Crystal; Symmetry; Case; Functional; Minimum optical phonon frequency ω_min at the Γ point (imaginary modes negative) [cm-1]
Cd2Sn2As2BiSb; C2; at 2 GPa; r2SCAN; 28.48